Computed values

Calculations on Mn2Pd8Sn (C2/m) with r2SCAN yield an elastic tensor component C46 of -0.3 GPa.